Computed values

compound	symmetry	case	method	remark	result	measured
CsN3	P4/mmm	-	RPA@r2SCAN	-	E_form -0.02 eV atom⁻¹	CsN3 (I4/mcm): formation enthalpy -9.92 kJ/mol
BaZn2AgSi	I4mm	-	r2SCAN	-	c-axis resistivity–mean free path product 17.81 10⁻¹⁶ Ω m²	-
TiNi2Si	Fm-3m	-	OFR2	-	DOS near E_F (about ±0.2 eV) 0.604 states/eV per atom; average Fermi velocity 3.117 10⁵ m/s	-
Hf2ZrS4Te2	P3m1	-	r2SCAN+rVV10	without LO-TO splitting	maximum zone-center phonon frequency (no LO-TO splitting) 314 1/cm	-
HfZrNiS4	Cm	(001) biaxial strain, ε_∥ = +2%, ε_⊥ = 0	HISS	-	calculated VBM–CBM gap 1.32 eV	-
Mg2YSi2	P4/mmm	-	HSE06	-	elastic constant C33 201.9 GPa; elastic constant C44 32.31 GPa; isotropic Poisson ratio (VRH) 0.238; v_L (polycrystal) 6.538 km/s; aggregate shear-wave velocity V_S 3.832 km/s; elastic Debye temperature θ_D 465.3 K	-
AgHg2ScSe4	I-42m	in the unit cell of AgHg2AlSe4	HSE06	-	calculated smallest valence-to-conduction band gap at the same k-point 1.585 eV	-
ZrHfCN	I-4m2	-	r2SCAN	-	intrinsic resistivity at 300 K 12.8 uOhm cm	-